Simulation summary

PdAgCo2 (#10) was studied in PET-OMat-S (machine-learned potential), where its G_VRH equals 57.62 GPa, its E_VRH equals 152.9 GPa, its ν_VRH equals 0.327, its longitudinal acoustic velocity (polycrystalline average) equals 4.751 km s⁻¹, its transverse wave speed cT in a polycrystalline solid equals 2.410 km s⁻¹ and its Debye temperature (elastic) equals 334.5 K.
ordered Sc0.6In0.4N (#166) was studied in PET-OMAD-S (machine-learned potential), where its G_VRH equals 110.5 GPa, its E_VRH equals 277.7 GPa, its elastic constant C11 equals 375.1 GPa, its elastic constant C12 equals 116.3 GPa, its elastic constant C13 equals 97.60 GPa and its elastic constant C33 equals 341.9 GPa.
ordered In0.5Ga0.5As (#156) (lattice fixed to that of InGaSb2) was studied in DFT-PBE, where its G_VRH equals 20.64 GPa, its E_VRH equals 41.57 GPa, its elastic constant C11 equals 42.92 GPa, its elastic constant C12 equals 1.46 GPa, its elastic constant C13 equals -2.25 GPa and its elastic constant C33 equals 46.79 GPa.
SnSiO4 (Cmmm) was studied in DFT-PBE, where its G_VRH equals 122.3 GPa, its E_VRH equals 309.9 GPa, its ν_VRH equals 0.267, its longitudinal acoustic velocity (polycrystalline average) equals 8.214 km s⁻¹ and its transverse wave speed cT in a polycrystalline solid equals 4.628 km s⁻¹.
Within PET-OMat-S (machine-learned potential), LaBiAl2O6 (R3) is found to have a G_VRH of 95.09 GPa, an E_VRH of 237.1 GPa, an elastic constant C11 of 314.5 GPa, an elastic constant C12 of 113.0 GPa, an elastic constant C13 of 62.84 GPa and an elastic constant C33 of 301.7 GPa.
Within PET-OMat-S (machine-learned potential), MoAlN2 (#164) is found to have a G_VRH of 198.8 GPa, an E_VRH of 485.2 GPa, an elastic constant C11 of 528.9 GPa, an elastic constant C12 of 143.5 GPa, an elastic constant C13 of 140.5 GPa and an elastic constant C33 of 719.7 GPa.
Within PET-MAD-S 1.6 (machine-learned potential), Pb2NCl (R-3m) is found to have a G_VRH of 14.86 GPa, an E_VRH of 41.13 GPa, an elastic constant C11 of 77.45 GPa, an elastic constant C12 of 46.94 GPa, an elastic constant C13 of 46.42 GPa and an elastic constant C33 of 98.99 GPa.
Within MACE-MPA-0 (machine-learned potential), InFeO3 (#155) (remark: not the ground state) is found to have a G_VRH of 66.50 GPa, an E_VRH of 176.2 GPa, an elastic constant C11 of 270.9 GPa, an elastic constant C12 of 144.5 GPa, an elastic constant C13 of 108.1 GPa and an elastic constant C33 of 251.5 GPa.
Within SevenNet-0 (machine-learned potential), MnCo2Fe (#99) is found to have a G_VRH of 100.8 GPa, an E_VRH of 278.1 GPa, an elastic constant C11 of 563.3 GPa, an elastic constant C12 of 257.6 GPa, an elastic constant C13 of 350.1 GPa and an elastic constant C33 of 432.3 GPa.
Within PET-OMAD-S (machine-learned potential), WHfC2 (#123) is found to have a G_VRH of 150.0 GPa, an E_VRH of 384.3 GPa, an elastic constant C11 of 485.7 GPa, an elastic constant C12 of 245.3 GPa, an elastic constant C13 of 133.9 GPa and an elastic constant C33 of 637.5 GPa.
CuAgPdSb (#156) was studied in PET-OMAD-S (machine-learned potential), where its G_VRH equals 12.39 GPa, its E_VRH equals 35.65 GPa, its elastic constant C11 equals 95.32 GPa, its elastic constant C12 equals 90.32 GPa, its elastic constant C13 equals 102.4 GPa and its elastic constant C33 equals 160.8 GPa.
BaSrRu2O6 (Amm2) was studied in MACE-MPA-0 (machine-learned potential), where its G_VRH equals 63.91 GPa and its E_VRH equals 167.0 GPa.
Within MACE-MPA-0 (machine-learned potential), TiHfMg4O8 (#12) is found to have a G_VRH of 73.21 GPa, an E_VRH of 189.1 GPa, a ν_VRH of 0.292, a longitudinal acoustic velocity (polycrystalline average) of 7.314 km s⁻¹, a transverse wave speed cT in a polycrystalline solid of 3.966 km s⁻¹ and a Debye temperature (elastic) of 583.6 K.
ordered PtSi0.25Ge0.75 (#6) was studied in PET-OMat-S (machine-learned potential), where its G_VRH equals 46.20 GPa and its E_VRH equals 125.6 GPa.
WCr2N3 (P-6m2) was studied in PET-OMat-S (machine-learned potential), where its G_VRH equals 155.8 GPa, its E_VRH equals 379.4 GPa, its elastic constant C11 equals 462.2 GPa, its elastic constant C12 equals 85.87 GPa, its elastic constant C13 equals 68.52 GPa and its elastic constant C33 equals 667.5 GPa.
Within PET-OMAD-S (machine-learned potential), ZnCd4Mg2Se7 (#160) is found to have a G_VRH of 14.67 GPa, an E_VRH of 40.16 GPa, an elastic constant C11 of 74.10 GPa, an elastic constant C12 of 40.60 GPa, an elastic constant C13 of 36.42 GPa and an elastic constant C33 of 82.55 GPa.